Computed values

In5Sn intermetallic in No. 155, neutral tin monovacancy, in the tin-rich limit, using a cell of 24 atoms by OFR2 (remark: doubtful: it includes the strain energy of another functional's geometry) → formation energy E_f 0.11 eV
Ta5Ru7 in P-3m1 by GGA-PBEsol → DOS within ~0.4 eV of E_F 1.061 states/eV per atom
sodium tungsten phosphide (Na6WP4) in No. 186, sulfur substituting for phosphorus (7-fold site), 1 of 16 replaced by r2SCAN meta-GGA → net spin magnetization integrated over the cell 1 μB, maximum local spin moment 0.467 μB
RbAu3Si in R3m, (11-20) surface, 10.2 Å film by r2SCAN meta-GGA → ionization potential (IP) 3.74 eV